Calculations on the (100) surface of Ba3In2Ge2 (space group Immm) (4.5 Å film) with HSE06 hybrid DFT (remark: doubtful: it includes the strain energy of another functional's geometry) yield a surface energy of 0.6 J/m². With DFT-LDA, we obtain for the (010) surface of NbMo4 (space group Fmmm) (6.7 Å film) (remark: doubtful: it includes the strain energy of another functional's geometry) a surface energy of 3.3 J/m². Calculations on the (110) surface of Y3Co2Ni (space group P4/mmm) (4.7 Å film) with r²SCAN+rVV10 yield a surface energy of 1.5 J/m². With DFT (PBEsol), we obtain for the (11-20) surface of PtAu3 (space group P-6m2) (7.0 Å film) a surface energy of 1.4 J/m². With HSE06 hybrid DFT, we obtain for the (11-20) surface of CoCu2Al (space group R3m) (7.8 Å film) (remark: doubtful: it includes the strain energy of another functional's geometry) a surface energy of 1.4 J/m². With DFT (PBEsol), we obtain for the (110) surface of PdNi4 (space group I4/m) (12.0 Å film) a surface energy of 2.7 J/m². With HSE06 hybrid DFT, we obtain for the (010) surface of La2InGe (space group Amm2) (13.9 Å film) (remark: doubtful: it includes the strain energy of another functional's geometry) a surface energy of 1.1 J/m². With r2SCAN meta-GGA, we obtain for the (010) surface of Ta2Rh3 (space group Fdd2) (13.1 Å film) a surface energy of 2.9 J/m². Calculations on the (10-11) surface of CaIr2O6 (space group P-31m) (13.2 Å film) with r2SCAN meta-GGA (remark: doubtful) yield a surface energy of 0.9 J/m². With DFT (PBEsol), we obtain for the (010) surface of Pd3Te2 (space group Ibam) (5.5 Å film) a surface energy of 0.5 J/m². Calculations on the (100) surface of TiNi3Al4 (space group I4/mmm) (5.8 Å film) with DFT (PBEsol) yield a surface energy of 1.9 J/m². Calculations on the (110) surface of MgSO4 (magnesium sulfate) (space group I41/amd) (4.7 Å film) with r²SCAN+rVV10 yield a surface energy of 0.7 J/m².